formula, system, theory, remark, result
"hydroxylated α-cristobalite SiO2(101) (4.9 OH/nm², single silanols)", "etch step (*O)SiF3 + CH2F2(g) → *OCH2F + SiF4(g) (CH2F2 breaking the last Si-O back bond; once the site has reacted with 2 HF), 1.63 nm² cell", transition-state theory on r2SCAN+rVV10, this method missed its lab check on barriers, "log10 of the rate of crossing the barrier in s⁻¹ (from the gas at 1 Torr, per free site, 25 °C) -33.1; log10 of the rate of crossing the barrier in s⁻¹ (from the gas at 1 Torr, per free site, 250 °C) -19.0; log10 of the rate of crossing the barrier in s⁻¹ (from the gas at 1 Torr, per free site, 600 °C) -11.2; log10 of the rate constant of crossing the barrier in s⁻¹ (from the adsorbed state, 25 °C) -29.1; log10 of the rate constant of crossing the barrier in s⁻¹ (from the adsorbed state, 250 °C) -12.3; log10 of the rate constant of crossing the barrier in s⁻¹ (from the adsorbed state, 600 °C) -3.3"
unpassivated Ge(111)-2×2 surface with germanium adatoms, "reaction BH3(g) → BH2* + H* (dissociative adsorption; BH2 goes to the Ge rest atom and H to the Ge adatom) at an adatom and the nearest rest atom (bare Ge and bare Ge), 1.66 nm² cell", transition-state theory on r2SCAN+rVV10, this method missed its lab check on barriers; other bonds change too, "log10 of the rate of crossing the barrier in s⁻¹ (from the gas at 1 Torr, per free site, 400 °C) 3.9; log10 of the rate of crossing the barrier in s⁻¹ (from the gas at 1 Torr, per free site, 500 °C) 3.8; log10 of the rate constant of crossing the barrier in s⁻¹ (from the adsorbed state, 300 °C) 3.4; log10 of the rate constant of crossing the barrier in s⁻¹ (from the adsorbed state, 400 °C) 4.7; log10 of the rate constant of crossing the barrier in s⁻¹ (from the adsorbed state, 500 °C) 5.6"
H-passivated Si(001)-2×1, "reaction GaCH3(g) + H* → GaH(CH3)* (insertion in a surface bond) at a surface Si atom, 2.36 nm² cell", transition-state theory on HSE06-D3(BJ)//r2SCAN+rVV10 with a ωB97M-V cluster correction, not checked against measurements, "log10 of the rate of crossing the barrier in s⁻¹ (from the gas at 1 Torr, per free site, 400 °C) -1.7; log10 of the rate of crossing the barrier in s⁻¹ (from the gas at 1 Torr, per free site, 600 °C) -0.7; log10 of the rate of crossing the barrier in s⁻¹ (from the gas at 1 Torr, per free site, 800 °C) -0.1; log10 of the rate of crossing the barrier in s⁻¹ (from the gas at 1 Torr, per free site, 1000 °C) 0.4; log10 of the rate constant of crossing the barrier in s⁻¹ (from the adsorbed state, 400 °C) 4.9; log10 of the rate constant of crossing the barrier in s⁻¹ (from the adsorbed state, 600 °C) 6.4"
"2×1-reconstructed Si0.5Ge0.5(100) surface, one H per dimer atom", "etch step H2O2(g) → H2O (near the surface, with no covalent bond to it) + O (on the site's own Si and its neighbour Ge), with the surface's Si-Ge (the named bond) parted (the first reaction of H2O2 near the Si-Ge dimer bond of (*Ge)(*GeH)(*Si)SiH), at a site where one Si atom starts bonded to H at 1.49, Si at 2.36, Ge at 2.40, Ge at 2.45 Å, 1.22 nm² cell", transition-state theory on HSE06-D3(BJ)//r2SCAN+rVV10, r2SCAN+rVV10 missed its lab check on barriers; another bond may react more easily; one random arrangement of the alloy, "log10 of the rate of crossing the barrier in s⁻¹ (from the gas at 1 Torr, per free site, 25 °C) -12.5; log10 of the rate of crossing the barrier in s⁻¹ (from the gas at 1 Torr, per free site, 250 °C) -6.0; log10 of the rate of crossing the barrier in s⁻¹ (from the gas at 1 Torr, per free site, 600 °C) -2.4; log10 of the rate constant of crossing the barrier in s⁻¹ (from the adsorbed state, 25 °C) -5.7; log10 of the rate constant of crossing the barrier in s⁻¹ (from the adsorbed state, 250 °C) 1.8"
"H-terminated Si(001)-(2×1) with a subsurface C neighbour (one atom, just below the reaction site)", "reaction SiH4(g) + H* → SiH3* + H2(g) (exchange with a surface group; the molecule's Si atom gives one of its own H atoms to the leaving group, and takes the surface's) at a surface Si atom, 2.36 nm² cell", transition-state theory on RPBE//r2SCAN+rVV10, not checked against measurements, "log10 of the rate of crossing the barrier in s⁻¹ (from the gas at 1 Torr, per free site, 400 °C) -13.2; log10 of the rate of crossing the barrier in s⁻¹ (from the gas at 1 Torr, per free site, 600 °C) -8.9; log10 of the rate of crossing the barrier in s⁻¹ (from the gas at 1 Torr, per free site, 800 °C) -6.2; log10 of the rate of crossing the barrier in s⁻¹ (from the gas at 1 Torr, per free site, 1000 °C) -4.3"
β-Si3N4(0001) terminated with 6.0 NH2/nm² and 6.0 NH/nm², "etch step (*N)2SiF2 + NH3(g) → (*N)SiF2(NH2) + *NH (NH3 breaking the Si-N back bond; once the site has reacted with 1 HF; the site also has a dative bond to *NH2), 1.50 nm² cell", transition-state theory on rev-vdW-DF2//r2SCAN+rVV10, r2SCAN+rVV10 missed its lab check on barriers, "log10 of the rate of crossing the barrier in s⁻¹ (from the gas at 1 Torr, per free site, 25 °C) -17.0; log10 of the rate of crossing the barrier in s⁻¹ (from the gas at 1 Torr, per free site, 250 °C) -9.0; log10 of the rate of crossing the barrier in s⁻¹ (from the gas at 1 Torr, per free site, 600 °C) -4.7; log10 of the rate constant of crossing the barrier in s⁻¹ (from the adsorbed state, 25 °C) -13.1; log10 of the rate constant of crossing the barrier in s⁻¹ (from the adsorbed state, 250 °C) -2.7; log10 of the rate constant of crossing the barrier in s⁻¹ (from the adsorbed state, 600 °C) 2.8"
clean GaP(110) surface, "reaction SiH4(g) → SiH3* + H* (dissociative adsorption; SiH3 goes to the P atom and H to the Ga atom) at two bonded surface atoms (bare Ga and bare P), 1.25 nm² cell", transition-state theory on r2SCAN+rVV10, this method missed its lab check on barriers, "log10 of the rate of crossing the barrier in s⁻¹ (from the gas at 1 Torr, per free site, 400 °C) -3.3; log10 of the rate of crossing the barrier in s⁻¹ (from the gas at 1 Torr, per free site, 550 °C) -2.2; log10 of the rate of crossing the barrier in s⁻¹ (from the gas at 1 Torr, per free site, 700 °C) -1.5; log10 of the rate constant of crossing the barrier in s⁻¹ (from the adsorbed state, 400 °C) 3.4; log10 of the rate constant of crossing the barrier in s⁻¹ (from the adsorbed state, 550 °C) 4.8; log10 of the rate constant of crossing the barrier in s⁻¹ (from the adsorbed state, 700 °C) 5.8"
fluorinated (-111) surface of monoclinic HfO2 with 18.3 F atoms per nm², "etch step *HfF4 + HF(g) → *HfF4-F + H (on 1 O) (HF splitting its H-F bond), at a site where one Hf atom starts bonded to O at 1.96, O at 1.98, O at 2.22, F at 2.01, F at 2.05, F at 2.14, F at 2.34 Å, 1.31 nm² cell", transition-state theory on r2SCAN+rVV10, "not checked against measurements; the surface is metastable, as it has a lower form", "log10 of the rate of crossing the barrier in s⁻¹ (from the gas at 1 Torr, per free site, 250 °C) -2.4; log10 of the rate of crossing the barrier in s⁻¹ (from the gas at 1 Torr, per free site, 600 °C) -0.6; log10 of the rate constant of crossing the barrier in s⁻¹ (from the adsorbed state, 25 °C) -8.3; log10 of the rate constant of crossing the barrier in s⁻¹ (from the adsorbed state, 250 °C) 0.7; log10 of the rate constant of crossing the barrier in s⁻¹ (from the adsorbed state, 600 °C) 5.5"
hydroxylated m-ZrO2(001) (7.5 bridging OH nm⁻²), "reaction O-HfCl3* + H2O → O-HfCl2(OH)* + HCl (co-reactant's ligand exchange; following O-H* + HfCl4 → O-HfCl3* + HCl; the grafted Hf is bonded to two O and one OH of the surface), 1.07 nm² cell", transition-state theory on rev-vdW-DF2//r2SCAN+rVV10, r2SCAN+rVV10 missed its lab check on barriers; a higher saddle may lie on the way; a lower path may exist; other bonds change too; the barrier may be largely the molecule's release from another site; the products lie above the transition state, "log10 of the rate of crossing the barrier in s⁻¹ (from the gas at 1 Torr, per free site, 200 °C) 2.0; log10 of the rate of crossing the barrier in s⁻¹ (from the gas at 1 Torr, per free site, 300 °C) 1.8; log10 of the rate of crossing the barrier in s⁻¹ (from the gas at 1 Torr, per free site, 400 °C) 1.6; log10 of the rate constant of crossing the barrier in s⁻¹ (from the adsorbed state, 100 °C) 0.0; log10 of the rate constant of crossing the barrier in s⁻¹ (from the adsorbed state, 200 °C) 2.5; log10 of the rate constant of crossing the barrier in s⁻¹ (from the adsorbed state, 300 °C) 4.2"
bare rutile-phase TiO2(110) slab, "etch step CH3Cl(g) → CH3 (on 1 O) + Cl (on 1 Ti) (CH3Cl breaking its C-Cl bond), 1.15 nm² cell", transition-state theory on r2SCAN+rVV10, not checked against measurements; sensitive to the slab's thickness, "log10 of the rate of crossing the barrier in s⁻¹ (from the gas at 1 Torr, per free site, 250 °C) -8.5; log10 of the rate of crossing the barrier in s⁻¹ (from the gas at 1 Torr, per free site, 600 °C) -4.2; log10 of the rate constant of crossing the barrier in s⁻¹ (from the adsorbed state, 25 °C) -16.7; log10 of the rate constant of crossing the barrier in s⁻¹ (from the adsorbed state, 250 °C) -4.4; log10 of the rate constant of crossing the barrier in s⁻¹ (from the adsorbed state, 600 °C) 2.1"
"zinc-blende ZnS(110), with one H2S for each top Zn, a third of them split into SH and H", "reaction S-H* + HfCl4 → S-HfCl3* + HCl (first ligand exchange), 1.22 nm² cell", transition-state theory on RPBE//r2SCAN+rVV10, r2SCAN+rVV10 missed its lab check on barriers; the products lie above the transition state, "log10 of the rate of crossing the barrier in s⁻¹ (from the gas at 1 Torr, per free site, 100 °C) -11.4; log10 of the rate of crossing the barrier in s⁻¹ (from the gas at 1 Torr, per free site, 200 °C) -8.8; log10 of the rate of crossing the barrier in s⁻¹ (from the gas at 1 Torr, per free site, 300 °C) -7.1; log10 of the rate of crossing the barrier in s⁻¹ (from the gas at 1 Torr, per free site, 400 °C) -5.8"